Computed values

crystal  space group  case  functional  remark  initial-state shift in Sb 3d core-electron binding energy (ΔCEBE) from its perfect-crystal value, for a single atom 1.8 Å from the defect center [eV]  initial-state shift in Ga 2p core-electron binding energy (ΔCEBE) from its perfect-crystal value, for a single atom 1.8 Å from the defect center [eV]  initial-state Sb 3d core-level shift (CLS) in binding energy vs. pristine bulk, mean over 3 atoms 3.4 Å from the defect centre [eV]  initial-state Ga 2p core-level shift (CLS) in binding energy vs. pristine bulk, mean over 3 atoms 3.5 Å from the defect centre [eV]  initial-state Sb 3d core-level shift (CLS) in binding energy vs. pristine bulk, mean over 3 atoms 4.5 Å from the defect centre [eV]  initial-state Ga 2p core-level shift (CLS) in binding energy vs. pristine bulk, mean over 3 atoms 4.5 Å from the defect centre [eV]
zinc-blende GaSb  F-43m  interstitial H, charge +1  r2SCAN  such values missed their lab check, which had only other elements; one k-point can split like atoms by about 0.3 eV  0.77  0.51  0.27  0.25  0.21  0.22